First-principles data

K4ZnBi2 (C222_1), As_Bi center, 1-in-8 replacement | HSE06 hybrid DFT | calculated widest gap near the Fermi level: 0.957 eV | calculated gap between filled and empty levels: 0.957 eV
ordered GaSe0.75S0.25 (Cm) | HSE06@PBE | calculated band gap: 1.89 eV
LaZnSi (I-4m2) | r2SCAN meta-GGA | formation energy: -0.69 eV per atom
(010)-oriented CeIrSb surface (Pnma), film thickness 6.8 Å | PET-OMat-S (machine-learned potential) | surface energy: 0.88 J/m²
Cu2SnS3 (Cc), Pb_Cu center (site 2 of 2), 1-in-12 replacement | HSE06 hybrid DFT | substitution energy: 1.75 eV
Pd6Ge2Sb (P-62m) | PET-OMat-S (machine-learned potential) | bulk modulus: 138 GPa
SrSiO3 (Pm-3m), In_Sr center, 1-in-8 replacement | PBEsol+SOC | net spin moment of the cell: 0.999 μB | largest spin moment on one atom: 0.508 μB | largest orbital moment on one atom, in size: 0.000 μB
Sn2PtS5Se, V_S^0 center (site 3 of 5) in a sheet, periodic cell with 27 atoms | HSE06 hybrid DFT (remark: doubtful) | ionization energy: 6.11 eV
(001)-oriented Ti2TaGe6 surface (C222), film thickness 6.7 Å | HSE06 hybrid DFT | work function: 4.32 eV
SrPd5Bi2 (Immm), (001) surface, 5.7 Å film | r2SCAN meta-GGA | density of states within about 0.2 eV of the Fermi level: 0.806 states/eV per atom
Mg5Pd (P4/mmm) | HSE06 hybrid DFT | density of states within about 0.2 eV of the Fermi level: 0.267 states/eV per atom
CoPt, (001) film, about 7 Å thick, with Pd for the outermost Pt | HSE06 hybrid DFT | density of states within about 0.2 eV of the Fermi level: 0.261 states/eV per atom | spin polarisation near the Fermi level: -1.60 % | largest spin moment on one atom: 2.111 μB
Cu2P (P4/nmm) | PET-MAD-S 1.6 (machine-learned potential) | bulk modulus: 132 GPa
MgC2 (P42/mnm) | PET-MAD-S 1.6 (machine-learned potential) | volume: 12.9 Å³ per atom
(100)-oriented Ti2VO6 surface (Pnnm), film thickness 7.0 Å | HSE06 hybrid DFT | largest spin moment on one atom: 0.811 μB
Fe2P-type Pt2Ge | DFT-LDA | calculated band gap: 0.00 eV
TaWS4 (P-6m2), V_W^0 center, 24-atom supercell, referenced to the pure elements | rev-vdW-DF2 | formation energy: 6.08 eV
PtTeCl2, sheet | SOGGA | electron affinity: 5.25 eV
Hf4Ni4Al2SbAs (I-4) | HSE06 hybrid DFT | density: 9.616 g/cm³ | mean distance to the nearest neighbour: 2.533 Å | lattice constant a: 5.911 Å | lattice constant c: 11.86 Å | mean distance from Sb to its 4 nearest neighbours: 2.582 Å | mean distance from As to its 4 nearest neighbours: 2.529 Å
CeNiSi4 (Cmcm) | HSE06 hybrid DFT | calculated band gap: 0.00 eV
BaNiCu2 (R-3m), Pd substituting for Cu, 1 in 16 | DFT-LDA | density of states within about 0.4 eV of the Fermi level: 0.617 states/eV per atom
(10-10)-oriented Mg4Rh2Ag3 surface (P-3m1), film thickness 11.5 Å | r2SCAN meta-GGA | surface energy: 1.48 J/m²
spinel ZnGa2O4 (Fd-3m), Ti_Zn center, 12.5% Ti-doped | r2SCAN meta-GGA | lattice constant a: 8.358 Å | mean distance from the doped site to its 4 nearest neighbours: 2.001 Å | change in volume per atom: 1.072 %
(10-10)-oriented MnHfF6 surface (R-3), film thickness 6.7 Å | r2SCAN meta-GGA | largest spin moment on one atom: 4.445 μB
BaCa3Zr2Ti2O12 (R3m) | r2SCAN meta-GGA | hole mass (harmonic mean over directions): 1.454 m_e
keithconnite (Pd20Te7), Cd_Pd center (site 3 of 4), 1-in-20 replacement | r2SCAN meta-GGA | substitution energy: 0.08 eV
bridgmanite (MgSiO3) (Pnma), Ti substituting for Mg, 1 in 8 | DFT (PBEsol) | substitution energy: 2.66 eV
Mg2Pb5Se7 (P-1), Au_Mg center, 1-in-4 replacement | SCAN+rVV10 (remark: doubtful: it includes the strain energy of another functional's geometry) | substitution energy: 3.35 eV
(11-20)-oriented CsMnVCl6 surface (P312), film thickness 9.5 Å | r2SCAN meta-GGA | largest spin moment on one atom: 4.568 μB
Y3IrO (Cmcm), (100) surface, 3.7 Å film | DFT (PBEsol) (remark: doubtful) | density of states within about 0.2 eV of the Fermi level: 0.852 states/eV per atom
Pd2AuAl (P4/mmm), Cd substituting for Pd, 1 in 16 | r2SCAN meta-GGA (remark: doubtful) | substitution energy: 1.18 eV
(100)-oriented Fe4Co3 surface (I4/mmm), film thickness 4.2 Å | HSE06 hybrid DFT (remark: doubtful: the cells may be in different spin or electronic states, so their differences needn't come from the stated change) | magnetic moment: 2.60 μB per atom